amorphous gallium-zinc oxide (1:5 Ga:Zn), Zn atom (bonded to 4 O; to 5 O without the defect; 2.79 Å from the defect) at interstitial H (charge +1; as a hydroxyl; nearest metals Zn at 2.4 Å, Zn at 2.4 Å, Zn at 2.5 Å, Zn at 2.6 Å and Zn at 2.8 Å)
functional: LAK on r2SCAN geometries
remark: such values missed their lab check; a learned potential made the glass; includes a lasting rearrangement of the glass
quadrupole coupling C_Q of ⁶⁷Zn: 27.8 MHz

OH-terminated α-cristobalite SiO2(101) with 4.9 single Si-OH groups per nm², band of the O-H stretch of hydrogen-bonded OH bonded to Hf and Si (one mode per cell) at the reacting site before the step O-HfCl3* + H → O-HfCl2* + HCl (earlier: HfCl4 binds at O-H and loses Cl as HCl), simulation cell of 1.6 nm²
functional: r2SCAN+rVV10
mean length of the stretching bonds: 0.978 Å
Cartesian force constant between the bond's two atoms (along the bond): 42.9 eV/Å²
hydrogen-bond length from H to O: 2.15 Å

CH2C(CH)CH* dissociation into CH2CCH* and CH* on the Al/Ru-terminated RuAl(110) surface
functional: harmonic transition-state theory on RPBE//rev-vdW-DF2
log10 of the forward rate constant in s⁻¹ (200 °C): 10.5
log10 of the forward rate constant in s⁻¹ (300 °C): 11.0
log10 of the forward rate constant in s⁻¹ (400 °C): 11.3
log10 of the backward rate constant in s⁻¹ (300 °C, per site at unit coverages): 3.2

hydroxylated α-Al2O3(0001), with 15.3 bridging OH per nm², band of the symmetric C-H stretch of CH3 bonded to N (2 modes per cell) at the reacting site before the step O-H* + O-SiMe2(NMe2)* → (O)2SiMe2* + HNMe2 (earlier: SiMe2(NMe2)2 binds at O-H and loses NMe2 as HNMe2), 1.4 nm² cell
functional: GGA-PBEsol
remark: not checked against measurements
infrared intensity (per cell, field normal to the surface): 420 km/mol

fluorine-terminated m-ZrO2(-111) with a F surface density of 18.0 nm⁻², ligand transfer F* + AlCl3 → Cl* + AlFCl2, which hands Cl to a top Zr atom (originally bonded to 5 F and 3 O), cell area 1.33 nm²
functional: r2SCAN+rVV10
remark: not checked against measurements; the starting site has a lower form; the surface is metastable, as it has a lower form
energy of the most strongly bound state found (relative to the separated reactants): -1.77 eV
reaction energy (from the most strongly bound state found to the separated products): 1.94 eV

reaction Al(EtCp)* → Al* + (EtCp)* on Al-terminated NiAl(100)
functional: RPBE//rev-vdW-DF2
remark: the barrier may be far too high, as the path may not begin at the reactant's lowest pose
energy of the transition state relative to the gas-phase reactant: -1.10 eV

bare tetragonal SrTiO3(001), SrO-ended, ordered monolayer of the thiol C10H5F17S (R-SH → RS* + H*, R = 1H,1H,2H,2H-perfluorodecyl, H* on a surface anion), 1.65 molecules per nm², 1 per cell
functional: rev-vdW-DF2
remark: this kind of calculation missed its lab check
monolayer thickness (from the uncoated surface's top atom to the molecules', not counting H): 8.7 Å

1T-HfS2 [P-3m1], Bi on Hf's site
functional: DD-RSH-CAM
distance from the Bi atom to its nearest neighbour, S (charge 0): 2.67 Å
displacement of the Bi atom from the lattice site (charge 0): 0.01 Å
distance from the Bi atom to its nearest neighbour, S (charge -1): 2.70 Å
displacement of the Bi atom from the lattice site (charge -1): 0.01 Å